Computed values

Li7TaO6 in R3, vacant Li site (VLi), 9b site (0.02, 0.73, 0.56) / r2SCAN with HSE06 band edges (remark: further charges may be stable) / E_ZPL (electron capture, initial charge 0) 4.64 eV / relaxation energy for electron capture in charge state 0 1.39 eV / ⟨ħω⟩ (e⁻ capture, initial q = 0) 64 meV / lower-bound estimate of the Huang–Rhys parameter S for electron trapping in charge state 0 21.7 / classical electron capture barrier for charge state 0 1.89 eV / peak emission energy Eem for electron capture at charge 0 (if radiative) 3.25 eV
Sr2Pt3AuSi4 (1 0 0) in P-4m2, outermost layer SrPt2Si2, subsurface SrPtAuSi2 and, on the other side, outermost layer SrPtAuSi2, subsurface SrPt2Si2 / DFT (r2SCAN) / mean surface energy γ 1.06 J/m² / average tensile surface stress (τ11 + τ22)/2 1.9 N/m
Sr2GaSbO6 in I4/m, Si on Sb's site, in the growth that favours it most / r2SCAN with HSE06 band edges (remark: further charges may be stable) / defect formation energy ΔHD,q (q = 0, EF = EV) 3.16 eV / defect formation energy ΔHD,q (q = -1, EF = EV) 4.56 eV
Mg4P6N12S in I-43m, vacant Mg site (VMg) / r2SCAN with HSE06 band edges / E_ZPL (electron capture, initial charge -1) 3.79 eV / relaxation energy for electron capture in charge state -1 0.75 eV / ⟨ħω⟩ (e⁻ capture, initial q = -1) 55 meV / lower-bound estimate of the Huang–Rhys parameter S for electron trapping in charge state -1 13.5 / classical electron capture barrier for charge state -1 3.10 eV / peak emission energy Eem for electron capture at charge -1 (if radiative) 3.04 eV
KY2CuS4 (0 0 1) in Cmcm, outermost layer KCuS, subsurface S, from the bulk band edges / DFT (r2SCAN) / EA 3.17 eV
B1 cadmium(II) oxide, Cd-site Nd (NdCd) / hybrid DFT (HSE06) (remark: 4f levels left out) / (0/+1) level relative to the valence band maximum 0.90 eV / (0/+1) level's depth below the conduction band minimum 0.00 eV
β-tellurium(IV) oxide, Te interstitial (Te_i), growth conditions most conducive to defect formation / r2SCAN+rVV10 with HSE06 band edges (remark: further charges may be stable) / defect formation energy ΔHD,q (q = +4, EF = EV) -2.21 eV / defect formation energy ΔHD,q (q = +3, EF = EV) -0.73 eV / defect formation energy ΔHD,q (q = +2, EF = EV) -0.26 eV / defect formation energy ΔHD,q (q = +1, EF = EV) 2.04 eV / defect formation energy ΔHD,q (q = 0, EF = EV) 3.90 eV
AgGaTeSe (1 1 -1) in Cc, outermost layer Se, subsurface Ga, from the bulk band edges / r2SCAN+rVV10 / EA 4.68 eV